Simulation summary

## YBeO2F (#63)
r2SCAN meta-GGA results
density: 4.26 g/cc
energy above the lowest-energy combination of other phases: 198 meV per atom
cohesive energy per atom: 6.41 eV per atom